DFT results

Compound & System & Functional & Remark & y_i at T_sat(1 Torr) \\
\hline
gaseous Ga2(C5H4N)2(Me)4 in the saturated vapor over solid Ga2(C5H4N)2(Me)4 (C5H4N has SMILES [c-]1ccccn1) & molecular crystal, space group C2/c, 4 formula units per primitive cell, an ordered model of a disordered crystal & r²SCAN-D4//rev-vdW-DF2 & the same calculation in rev-vdW-DF2 missed its lab check on differences between like compounds; melting and decomposition are ignored; this method overstates metal-organics' vapor pressures, on average over tenfold & 1 \\
gaseous InC12H33OSi3 in the saturated vapor over solid In2(C4H11OSi)2(CH2SiMe3)4 (C4H11OSi has SMILES C[Si](C)(C)C[O-], CH2SiMe3 has SMILES C[Si](C)(C)[CH2-]) & molecular crystal, space group P-1, 2 formula units per primitive cell, hypothetical packing copied from the Ga analogue & r²SCAN-D4//rev-vdW-DF2 & the same calculation in rev-vdW-DF2 missed its lab check on differences between like compounds; melting and decomposition are ignored; this method overstates metal-organics' vapor pressures, on average over tenfold; a very soft mode may overstate the entropy and pressure & 1.2e-07 \\
gaseous Mg2(C8H11N2)2(tBu)2 in the saturated vapor over solid Mg2(C8H11N2)2(tBu)2 (C8H11N2 has SMILES CC(C)N=Cc1ccc[n-]1) & molecular crystal, space group P-1, 1 formula unit per primitive cell & r²SCAN+rVV10//rev-vdW-DF2 & the same calculation in rev-vdW-DF2 missed its lab check on differences between like compounds; melting and decomposition are ignored & 0.24 \\
gaseous Zn2(C9H18NO)2(Et)2 in the saturated vapor over solid Zn2(C9H18NO)2(Et)2 (C9H18NO has SMILES CC1(C)CCCC(C)(C)N1[O-]) & molecular crystal, space group P-1, 1 formula unit per primitive cell, an ordered model of a disordered crystal & r²SCAN-D4//rev-vdW-DF2 & the same calculation in rev-vdW-DF2 missed its lab check on differences between like compounds; melting and decomposition are ignored; this method overstates metal-organics' vapor pressures, on average over tenfold & 0.99 \\